DFT results

When Pd5Ga3 (Pbam) is calculated with r2SCAN, the nearest neighbours (Pd–Ga) is 2.51 Å. We ran r2SCAN+rVV10 on TlCdTeBr (P3m1) and found that its nearest neighbours (Cd–Br) is 2.68 Å, its nearest neighbours (Cd–Te) is 2.82 Å and its nearest neighbours (Tl–Br) is 3.20 Å.